DFT results

Formula, Space group, Case, Method, Remark, Result
Ba2FeSe, P21/m, -, DFT (PBEsol), -, magnetization M 0.55 μB/atom
monoclinic Zn4Mg8Sr, C2/m, "neutral Mg-on-Zn antisite defect, 26-atom supercell, referenced to the pure elements", HSE06 hybrid DFT, doubtful: it includes the strain energy of another functional's geometry, energy of formation 0.40 eV
trigonal CuAgCo2, P3m1, "Li atom occupying a Cu lattice site (next to 3 Ag and 9 Cu), dopant: Li, 11.1%", r2SCAN meta-GGA, -, electronic DOS in a window of about ±0.4 eV centered on the Fermi energy 0.631 states/eV per atom; spin polarisation of the electronic states near the Fermi level -57.85 %; total spin moment per cell 33.06 μB; maximum atom-resolved spin moment 2.029 μB
K2MnI2Cl4, I4/mmm, -, r2SCAN meta-GGA, -, maximum atom-resolved spin moment 3.162 μB